When cubic Co2Np (Fd-3m) ((001)-plane biaxial strain: +2.25%, cell clamped out of plane) is calculated with DFT (PBEsol) (remark: doubtful), the spin polarisation near the Fermi level is 62.39 %.
We ran mBEEF on monoclinic InRuO4 (P21/c) ((001)-plane biaxial strain: +3%) and found that its spin polarisation near the Fermi level is 48.98 % and its largest local magnetic moment (spin contribution) is 1.970 μB.
We ran DFT (PBEsol) on KReF6 (Fm-3m) and found that its spin polarisation near the Fermi level is 100 %, its polycrystalline shear modulus in the Voigt-Reuss-Hill approximation is 5.34 GPa, its Young's modulus E in the Hill approximation is 14.46 GPa, its second-order elastic constant C11 is 42.72 GPa, its second-order elastic constant C12 is 3.35 GPa and its second-order elastic constant C44 is 1.28 GPa.
When trigonal AlCuRbF6 (P312) is calculated with rSCAN, the spin polarisation near the Fermi level is -100 % and the largest local magnetic moment (spin contribution) is 0.780 μB.
When trigonal ReMoS3Se (P3m1) (pressurized to 6 GPa) is calculated with DFT (r2SCAN), the spin polarisation near the Fermi level is 28.49 % and the largest local magnetic moment (spin contribution) is 0.581 μB.
When Sc4ZrFe5 (P4/mmm) (at 6 GPa) is calculated with MS-PBEl (remark: doubtful), the spin polarisation near the Fermi level is -55.95 %.
When monoclinic Ni5Cu5Co2 (C2/m) ((001)-plane biaxial strain: -0.75%) is calculated with DFT (r2SCAN), the spin polarisation near the Fermi level is -60.21 %, the largest local magnetic moment (spin contribution) is 2.043 μB, the strain energy per atom is 0.899 meV/atom and the avg. in-plane stress (+ = tension) is -1.813 GPa.
We ran DFT (r2SCAN) on cubic Cu4AgDy (F-43m) ((111)-plane biaxial strain: -2%) and found that its spin polarisation near the Fermi level is -63.13 % and its largest local magnetic moment (spin contribution) is 4.661 μB.
When tetragonal Ir2FeHf3 (P4/mmm) ((001)-plane biaxial strain: -2.4%) is calculated with DFT (r2SCAN), the spin polarisation near the Fermi level is 39.81 %, the largest local magnetic moment (spin contribution) is 1.625 μB, the strain energy per atom is 20.23 meV/atom and the avg. in-plane stress (+ = tension) is -7.158 GPa.
When orthorhombic MoNbTaZrS8 (Pmm2) is calculated with r²SCAN+D3(BJ), the spin polarisation near the Fermi level is 20.81 % and the largest local magnetic moment (spin contribution) is 0.438 μB.
We ran r²SCAN+rVV10 on cubic perovskite BaNiO3 (Pm-3m) (on the lattice of SrNiO3) (remark: doubtful) and found that its spin polarisation near the Fermi level is -68.32 %.
When monoclinic V2SnS6 (C2/m) (ferromagnetic order) is calculated with DFT (LDA), the spin polarisation near the Fermi level is 18.86 % and the largest local magnetic moment (spin contribution) is 0.630 μB.
We ran DFT (r2SCAN) on cubic BiDyBa2O6 (Fm-3m) and found that its spin polarisation near the Fermi level is -95.98 % and its largest local magnetic moment (spin contribution) is 4.951 μB.
We ran SOGGA on trigonal InPd6Gd2 (P-3m1) and found that its spin polarisation near the Fermi level is -0.49 % and its largest local magnetic moment (spin contribution) is 6.808 μB.
When cubic MnCrVGe (F-43m) is calculated with WC (remark: doubtful: differences from other cells or methods may come from unequal k-meshes, smearings or other settings), the spin polarisation near the Fermi level is -62.67 %, the largest local magnetic moment (spin contribution) is 1.228 μB, the MCA energy (positive for easy-axis anisotropy) is 0.000 meV/atom and the uniaxial magnetocrystalline anisotropy constant Ku (positive for easy axis) is 0.000 MJ/m³.
When rhombohedral Co4Fe3 (R3) is calculated with DFT (PBEsol), the spin polarisation near the Fermi level is -34.40 % and the largest local magnetic moment (spin contribution) is 2.490 μB.